Computed values

With PBEsol, we obtain for Si: silicon with 2 C and 1 H added, and 2 Si removed, in charge state +1, structure a439a8 an energy relative to the starting structure of 0.38 eV.